DFT results

rhodium (Rh), (111) top surface, current in that plane and perpendicular to [10-1], single crystal with fully diffuse surfaces
functional: r2SCAN + a Boltzmann size-effect model
remark: not checked against measurements
square-wire resistivity at 295 K and 5 nm linewidth: 10.8 μΩ-cm
square-wire resistivity at 295 K and 10 nm linewidth: 7.52 μΩ-cm
square-wire resistivity at 295 K and 20 nm linewidth: 5.92 μΩ-cm

a-InGaZnO (In:Ga:Zn = 3:1:2), Ga atom (neighbours O at 1.84, 1.85 and 1.89 Å; H at 1.55 Å; nearest metal Ga at 3.00 Å; 1.55 Å from the defect) at an O vacancy holding one H (charge -1; as H on metal; the missing O was bonded to 2 In and 1 Ga; nearest metals Ga at 1.8 Å, In at 2.2 Å, In at 2.4 Å, Ga at 3.4 Å and Zn at 3.5 Å)
functional: HSE06 on r2SCAN geometries
remark: such values missed their lab check; a learned potential made the glass; it may ionize in a larger cell; metals trap two of the electrons, and in HSE06 such forms are almost never as stable as charge +1
⁷¹Ga quadrupole coupling C_Q (eQV_zz/h): -23.6 MHz
η (EFG): 0.24

V_O with added H near the a-Al2O3/a-InGaZnO4 interface, 6.4 Å into the amorphous InGaZnO4 from interface 1
functional: r2SCAN
remark: one site in one model; the defect moves or rebonds away from this site; a lower structure may be missing; the passivant doesn't stay bonded at the defect; includes a wider rearrangement of the stack; not checked against measurements
binding energy relative to interstitial H 4.7 Å into amorphous InGaZnO4, bound positive, Fermi level at the amorphous InGaZnO4 valence band edge: -0.46 eV
hydrogen binding energy with respect to interstitial H 4.7 Å into amorphous InGaZnO4 (positive = bound), Fermi level in the middle of the amorphous InGaZnO4 band gap: -0.46 eV
binding energy relative to interstitial H 4.7 Å into amorphous InGaZnO4, bound positive, Fermi level at the amorphous InGaZnO4 conduction band edge: -0.46 eV

MIM capacitor stack with an amorphous SiO2 dielectric, TaN(001) electrodes and 4.0 added O atoms per nm², interface 2
functional: HSE06
remark: one small model of the interface; this method failed its lab check on electron barriers
valence band offset between the electrode Fermi level and the oxide VBM: 4.19 eV

interstitial oxygen in amorphous indium zinc oxide (In:Zn = 2:1), at a site where it rests at charge 0 as a peroxide ion, with O bonded to Zn at 2.02 Å, In at 2.31 Å, and O bonded to In at 2.12 Å, Zn at 2.15 Å, Zn at 2.16 Å
functional: r2SCAN
remark: a learned potential made the glass; not checked against measurements, and a related check on crystals missed; the RPA puts such levels lower in energy; one site in one model
charge-state transition level (0/-2) under the CBM: 0.36 eV

lone Mo adatom on two epitaxial Co monolayers strained to the in-plane lattice of the underlying Cu(111)
functional: RPBE
remark: not checked against measurements; the added element's arrangement is assumed
adatom migration barrier for hopping in the most favourable direction: 0.363 eV

isolated slab with 6 metal-atom layers built from bulk ferroelectric Pca21 HfO2 in the (001) orientation, polar axis c, with 2 HF taken up on each face per 26 Å² cell, faces named by its polarization as cut
functional: r2SCAN+rVV10
remark: not checked against measurements; the film left that phase as it relaxed, and what it became depends on the search
surface excess energy per unit area relative to the parent crystal and gaseous HF at 0 K, averaged over both sides: -0.988 J/m²
total energy referenced to the bulk monoclinic (P21/c) crystal and isolated HF molecules at T = 0 K: -224.6 meV per cation

cobalt disilicide (CoSi2) [Fm-3m], (111) surface, outer planes as cut: Si/Si/Co/Si at depths of 0.0/1.5/2.3/3.1 Å
functional: r2SCAN+rVV10//rev-vdW-DF2
remark: not checked against measurements
workfunction: 5.7 eV
observed: CoSi2 (Fm-3m): work function = 4.55 eV (polycrystal)